Simulation summary

Within HSE06, trinickel silicide (I4/mmm, no. 139) is found to have an electronic DOS in a window of about ±0.4 eV centered on the Fermi energy of 0.549 states/eV per atom.

Within PBEsol+DMFT, L12 Ni3Ge (Pm-3m) is found to have a maximum long-time d-shell magnetic moment in the paramagnetic phase of 0.079 μ_B and a maximum instantaneous local moment of a d shell of 1.004 μ_B.